[CHGNet 0.3.0+D3(BJ) (machine-learned potential)] WMoS2Se2 (space group P3m1), (0001) biaxial strain, ε∥ = +3%, ε⊥ = 0: energy relative to the unstrained cell = 22.82 meV/atom, mean in-plane stress, positive in tension = 6.007 GPa
[PBE+D3] B1 NaF, shear strain of +4.5% between the [001] and [110] directions: energy relative to the unstrained cell = 1.925 meV/atom, shear stress = 1.101 GPa
[SevenNet-l3i5 (machine-learned potential)] ZrMoN2 (space group R-3m), shear strain of +3.6% between the [11-20] and [0001] directions: energy relative to the unstrained cell = 4.202 meV/atom, shear stress = 3.274 GPa
[PET-OMat-S (machine-learned potential)] In4GaPAs4 (space group R3m), -1.2% uniaxial strain along [0001]: energy relative to the unstrained cell = 1.084 meV/atom, uniaxial stress, positive in tension = -1.066 GPa
[MACE-MPA-0+D3(BJ) (machine-learned potential)] trigonal Te, +1% uniaxial deformation along [1-100] (remark: doubtful: it relaxed to a cell whose proportions differ from the given one's by over 8%): energy relative to the unstrained cell = 0.195 meV/atom, uniaxial stress, positive in tension = 0.194 GPa
[PBE] Ru2PtNiGe4 (space group Pm), +0.8% biaxial strain in the (001) plane: energy relative to the unstrained cell = 1.374 meV/atom, mean in-plane stress, positive in tension = 1.922 GPa
[PET-MAD-S 1.6 (machine-learned potential)] ordered Zr0.25Ti0.75Si (space group Pm), biaxially strained by -0.5% in the (001) plane: energy relative to the unstrained cell = 0.677 meV/atom, mean in-plane stress, positive in tension = -1.392 GPa
[Stillinger-Weber (force field)] ordered W0.5Mo0.5Te2, 2D slab, biaxial in-plane strain ε = +2.4%: energy relative to the unstrained cell = 13.24 meV/atom, mean in-plane stress, positive in tension = 2.287 N/m
[WC] cubic CsPbF3, (001) biaxial strain, ε∥ = +2%, ε⊥ = 0: energy relative to the unstrained cell = 6.274 meV/atom, mean in-plane stress, positive in tension = 2.063 GPa
[PBEsol] ZnGaPS (space group R3m), biaxially strained by -1.5% in the (0001) plane: energy relative to the unstrained cell = 5.361 meV/atom, mean in-plane stress, positive in tension = -2.803 GPa
[PET-OMat-S (machine-learned potential)] Mn3TeO6 (space group R-3), -0.75% biaxial strain in the (11-20) plane (remark: not the ground state): energy relative to the unstrained cell = 0.874 meV/atom, mean in-plane stress, positive in tension = -1.443 GPa
[PBEsol] NaHS (space group P2_1/m), shear strain of +1.8% between the [001] and [010] directions: energy relative to the unstrained cell = 0.093 meV/atom, shear stress = 0.121 GPa
[MACE-MPA-0 (machine-learned potential)] ZrWGa6 (space group C2/m), (010) biaxial strain, ε∥ = +2%, ε⊥ = 0: energy relative to the unstrained cell = 8.660 meV/atom, mean in-plane stress, positive in tension = 4.054 GPa
[MEAM (force field)] MnFe4 (space group I4/mmm), biaxially strained by -1% in the (001) plane (remark: doubtful: it relaxed to a cell whose proportions differ from the given one's by over 8%): energy relative to the unstrained cell = 0.941 meV/atom, mean in-plane stress, positive in tension = -1.326 GPa
[r2SCAN] In2O3 (space group C2/m), biaxially strained by -1% in the (100) plane: energy relative to the unstrained cell = 2.425 meV/atom, mean in-plane stress, positive in tension = -2.707 GPa
[PBEsol] Cu2ZnSnSe4 (space group I-42m), +1.6% biaxial strain in the (001) plane, other dimensions held: energy relative to the unstrained cell = 4.586 meV/atom, mean in-plane stress, positive in tension = 2.095 GPa
[GFN1-xTB (tight binding)] ordered Si0.5Ge0.125Sn0.375 (space group P2), shear strain of +2.25% between the [001] and [010] directions: energy relative to the unstrained cell = 0.588 meV/atom, shear stress = 0.367 GPa
[SevenNet-l3i5 (machine-learned potential)] δ2-MoN, biaxially strained by +0.5% in the (0001) plane: energy relative to the unstrained cell = 0.815 meV/atom, mean in-plane stress, positive in tension = 2.551 GPa
[SevenNet-0 (machine-learned potential)] Na4IrO4 (space group I4/m), -2.4% uniaxial deformation along [110]: energy relative to the unstrained cell = 0.610 meV/atom, uniaxial stress, positive in tension = -0.695 GPa
[r2SCAN] cubic BaTiO3 (space group Pm-3m), +3% uniaxial deformation along [111]: energy relative to the unstrained cell = 10.75 meV/atom, uniaxial stress, positive in tension = 9.125 GPa
[Vashishta (force field)] SiO2 (space group Pccn), +3% biaxial strain in the (100) plane: energy relative to the unstrained cell = 5.952 meV/atom, mean in-plane stress, positive in tension = 2.292 GPa
[PBEsol] epsilon-FeSi, (111) biaxial strain, ε∥ = +2%, ε⊥ = 0: energy relative to the unstrained cell = 14.45 meV/atom, mean in-plane stress, positive in tension = 10.44 GPa
[PBE] Sn2S3Te (space group Ima2), +1.5% shear strain between [100] and [001]: energy relative to the unstrained cell = 0.265 meV/atom, shear stress = 0.211 GPa
[PET-OMat-S (machine-learned potential)] LiTl2Bi3Se6 (space group C2/m), biaxially strained by +0.75% in the (010) plane: energy relative to the unstrained cell = 0.637 meV/atom, mean in-plane stress, positive in tension = 0.460 GPa
[PET-OMAD-S (machine-learned potential)] MgGaAlO4 (space group Imma), -0.8% uniaxial deformation along [100]: energy relative to the unstrained cell = 0.468 meV/atom, uniaxial stress, positive in tension = -1.900 GPa
[PBE] TaNbO5 (space group Pm), +1.5% uniaxial deformation along [001]: energy relative to the unstrained cell = 0.507 meV/atom, uniaxial stress, positive in tension = 1.175 GPa
[PET-OMat-S (machine-learned potential)] K4PtNi (space group R-3m), +2% uniaxial deformation along [1-100]: energy relative to the unstrained cell = 0.387 meV/atom, uniaxial stress, positive in tension = 0.177 GPa
[PBEsol] MgCd2Te3 (space group P3m1), biaxially strained by -1% in the (0001) plane: energy relative to the unstrained cell = 1.659 meV/atom, mean in-plane stress, positive in tension = -0.714 GPa
[PBE] BaZnO2 (space group P3_121), biaxially strained by -0.75% in the (0001) plane: energy relative to the unstrained cell = 0.900 meV/atom, mean in-plane stress, positive in tension = -0.988 GPa
[r2SCAN] CaCl2-type PtO2, biaxially strained by -2.4% in the (001) plane: energy relative to the unstrained cell = 17.02 meV/atom, mean in-plane stress, positive in tension = -10.56 GPa
[PBEsol] Y2Sc3N5 (space group C2/m), (100) biaxial strain, ε∥ = +3%, ε⊥ = 0: energy relative to the unstrained cell = 29.97 meV/atom, mean in-plane stress, positive in tension = 12.21 GPa
[PBEsol] HgIn (space group R-3m), biaxially strained by +2.4% in the (0001) plane (remark: doubtful): energy relative to the unstrained cell = 4.789 meV/atom